Computed values

According to BEEF-vdW on rev-vdW-DF2 geometries, an ordered monolayer of the thiol C12H23F3S (R-SH → RS* + ½ H2, R = 12,12,12-trifluorododecyl) on bare Cu(111) surface (surface density 4.55 molecules per nm², 1 in each cell) (remark: not checked against measurements) has a work function Φ of the uncoated substrate of 4.98 eV.